Calculated properties

Crystal & Space group & Theory & Unscreened plasma energy of free electrons [eV] & Least unscreened plasma energy over polarisations [eV] & Lowest plasmon [eV] & Plasmonic quality −ε1/ε2 at 633 nm & Sunlight absorbed by an opaque piece [%] & Daylight through a 10 nm film [%] \\
\hline
ZrVMo$_{14}$ & Cmmm, #65 & r2SCAN & 7.05 & 6.62 & 11.14 & 0.06 & 33 & 14 \\